We ran HSE06 on r²SCAN+rVV10 geometries on Nd-doped m-ZrO₂ (P21/c), 6.25 cat% Nd, with 1.56% compensating O vacancies (clamped to the polar phase's (111) plane at 0% biaxial strain, in its own lowest orientation, one quasi-random Zr30Nd2O63 cell) (remark: not checked against measurements; 4f levels left out) and found that its highest filled level relative to the polar Pca21 film's (aligned at the anions) is -0.15 eV and its lowest empty level relative to the polar Pca21 film's (aligned at the anions) is -0.15 eV. When tetragonal Hf₀.₅Zr₀.₅O₂ in P42/nmc with non-compensating O vacancies at 1.56% of the O sites (clamped to the polar phase's (111) plane at -2% biaxial strain, in its own lowest orientation, one quasi-random Hf16Zr16O63 cell) is calculated with HSE06 on r²SCAN+rVV10 geometries (remark: not checked against measurements; the tetragonal cell is distorted, and is tetragonal only on average), the highest filled level relative to the polar Pca21 film's (aligned at the anions) is 0.02 eV and the lowest empty level relative to the polar Pca21 film's (aligned at the anions) is -0.08 eV. We ran HSE06 on r²SCAN+rVV10 geometries on antipolar orthorhombic (Pbca) ZrO₂ doped with 3.12 cat.% Zn, charge-compensated by oxygen vacancies on 1.56% of the O sites (clamped to the polar phase's (111) plane at 0% biaxial strain, in its own lowest orientation, one quasi-random Zr31ZnO63 cell) (remark: not checked against measurements) and found that its highest filled level relative to the polar Pca21 film's (aligned at the anions) is -0.11 eV and its lowest empty level relative to the polar Pca21 film's (aligned at the anions) is -0.05 eV. We ran HSE06 on r²SCAN+rVV10 geometries on monoclinic (P21/c) Hf0.5Zr0.5O2 with Y on 6.25% of the cation sites and Ta on 6.25% of the cation sites (clamped to the polar phase's (001) plane at -2% biaxial strain, in its own lowest orientation, one quasi-random Hf14Zr14Y2Ta2O64 cell) (remark: not checked against measurements) and found that its highest filled level relative to the polar Pca21 film's (aligned at the anions) is -0.09 eV and its lowest empty level relative to the polar Pca21 film's (aligned at the anions) is -0.20 eV. We ran HSE06 on r²SCAN+rVV10 geometries on monoclinic ZrO₂ (P21/c) missing 3.12% of its O atoms, with the resulting vacancies uncompensated (clamped to the polar phase's (001) plane at 0% biaxial strain, in its own lowest orientation, Zr32O62 cell) (remark: not checked against measurements) and found that its highest filled level relative to the polar Pca21 film's (aligned at the anions) is 0.58 eV and its lowest empty level relative to the polar Pca21 film's (aligned at the anions) is -0.12 eV. When antipolar orthorhombic (Pbca) HfO₂ doped with 6.25 cat.% La, charge-compensated by oxygen vacancies on 1.56% of the O sites (clamped to the polar phase's (111) plane at +3% biaxial strain, in its own lowest orientation, one quasi-random Hf30La2O63 cell) is calculated with HSE06 on r²SCAN+rVV10 geometries (remark: not checked against measurements), the highest filled level relative to the polar Pca21 film's (aligned at the anions) is -0.01 eV and the lowest empty level relative to the polar Pca21 film's (aligned at the anions) is 0.61 eV.